At the r2SCAN level, Sc2CrMn2Fe (C2/m, #12) (remark: doubtful) shows a magnetization M of 0.57 μB/atom.